First-principles data

| Formula | Space group | System | Method | Remark | Result |
|---|---|---|---|---|---|
| Mo2V2S3Te5 | P3m1, #156 | neutral Te_S (site 3 of 3), 36-atom host supercell | PBEsol+DMFT | - | largest lasting moment of a d shell in the paramagnet 0.819 μB; largest instantaneous moment of a d shell 2.044 μB |
| Li14Cu2O9 | P-3, #147 | - | PBEsol+DMFT | - | largest lasting moment of a d shell in the paramagnet 0.927 μB; largest instantaneous moment of a d shell 0.968 μB |
| Co2B | I4/mcm, #140 | - | PBEsol+DMFT | - | largest lasting moment of a d shell in the paramagnet 0.429 μB; largest instantaneous moment of a d shell 1.483 μB |
| Ti2W5 | R-3m, #166 | - | PBEsol+DMFT | - | largest lasting moment of a d shell in the paramagnet 0.114 μB; largest instantaneous moment of a d shell 1.594 μB |
| SrCuMnSe3 | Cmcm, #63 | - | PBEsol+DMFT | - | largest lasting moment of a d shell in the paramagnet 4.176 μB; largest instantaneous moment of a d shell 4.261 μB |
| PdSnSe4 | P2/m, #10 | freestanding sheet, 1L nanosheet | PBEsol+DMFT | - | largest lasting moment of a d shell in the paramagnet 0.000 μB; largest instantaneous moment of a d shell 0.962 μB |
| Mg6Y3ScCo4 | Cm | - | PBEsol+DMFT | - | largest lasting moment of a d shell in the paramagnet 0.282 μB; largest instantaneous moment of a d shell 1.439 μB; mass enhancement of the quasiparticles 1.336 |
| Fe2CuCo2Pt4 | C2/m | - | PBEsol+DMFT | - | largest lasting moment of a d shell in the paramagnet 2.544 μB; largest instantaneous moment of a d shell 2.793 μB |
| FePt3 | I4/mmm, #139 | (100) slab, 3.9 Å thick film | PBEsol+DMFT | - | largest lasting moment of a d shell in the paramagnet 3.016 μB; largest instantaneous moment of a d shell 3.125 μB |
| Fe5Co2Pt2Ni | P4mm, #99 | (110) slab, 3.8 Å thick film | PBEsol+DMFT | - | largest lasting moment of a d shell in the paramagnet 2.904 μB; largest instantaneous moment of a d shell 3.016 μB |
| V2FePt3 | Cmmm, #65 | (010) slab, 11.3 Å thick film | PBEsol+DMFT | not the ground state | largest lasting moment of a d shell in the paramagnet 2.385 μB; largest instantaneous moment of a d shell 2.834 μB |
| Cr4InGeC2 | P-6m2 | - | PBEsol+DMFT | - | largest lasting moment of a d shell in the paramagnet 0.485 μB; largest instantaneous moment of a d shell 1.998 μB |
| CoB2SnO6 | R-3, #148 | F_O, 1 out of 18 | PBEsol+DMFT | - | largest lasting moment of a d shell in the paramagnet 2.926 μB; largest instantaneous moment of a d shell 2.941 μB |
| MgNiN | P4/mmm | (110) surface, 6.6 Å film | PBEsol+DMFT | - | largest lasting moment of a d shell in the paramagnet 0.250 μB; largest instantaneous moment of a d shell 1.053 μB; mass enhancement of the quasiparticles 1.699 |
| TaRh | - | (001)-oriented slab, thickness ≈ 11 Å, indexed as {0001} in the underlying hexagonal cell, Co substituted for the outermost Rh | PBEsol+DMFT | - | largest lasting moment of a d shell in the paramagnet 0.264 μB; largest instantaneous moment of a d shell 1.498 μB; mass enhancement of the quasiparticles 1.161 |
| rhombohedral MoS2 | - | - | PBEsol+DMFT | - | largest lasting moment of a d shell in the paramagnet 0.055 μB; largest instantaneous moment of a d shell 1.726 μB |
| Mo2V2S5Te3 | P3m1 | neutral V-on-Mo antisite (next to 6 Te), 36-atom cell | PBEsol+DMFT | - | largest lasting moment of a d shell in the paramagnet 0.664 μB; largest instantaneous moment of a d shell 1.954 μB |
| FeCuO | P4/nmm, #129 | - | PBEsol+DMFT | not the ground state | largest lasting moment of a d shell in the paramagnet 3.753 μB; largest instantaneous moment of a d shell 3.792 μB |
| MgLaPd2Ge2 | P-3m1, #164 | (10-10) slab, 3.7 Å thick film | PBEsol+DMFT | - | largest lasting moment of a d shell in the paramagnet 0.009 μB; largest instantaneous moment of a d shell 0.634 μB; mass enhancement of the quasiparticles 1.006 |
| Hf2Co6B | Fm-3m | (111) surface, 17.2 Å film | PBEsol+DMFT | - | largest lasting moment of a d shell in the paramagnet 0.543 μB; largest instantaneous moment of a d shell 1.493 μB; mass enhancement of the quasiparticles 1.742 |
| NiSiO3 | C2/c, #15 | neutral V_O (site 3 of 3), 40-atom host supercell | PBEsol+DMFT | - | largest lasting moment of a d shell in the paramagnet 1.899 μB; largest instantaneous moment of a d shell 1.925 μB |
| Pt4NiGa | Cmmm, #65 | (100) slab, 7.8 Å thick film | PBEsol+DMFT | - | largest lasting moment of a d shell in the paramagnet 0.632 μB; largest instantaneous moment of a d shell 1.066 μB; mass enhancement of the quasiparticles 1.567 |
| LaRu2SiAs | I4mm, #107 | - | PBEsol+DMFT | - | largest lasting moment of a d shell in the paramagnet 0.000 μB; largest instantaneous moment of a d shell 1.448 μB; mass enhancement of the quasiparticles 1.079 |
| VO2(R) | - | P_O, 1 out of 16 | PBEsol+DMFT | - | largest lasting moment of a d shell in the paramagnet 1.268 μB; largest instantaneous moment of a d shell 1.805 μB |